1. CaCu2 (Imma): GGA-PBEsol Allen–Dynes logarithmic average frequency 13.9 meV, product λ⟨ω²⟩ of EPC constant and mean square phonon frequency 52 meV²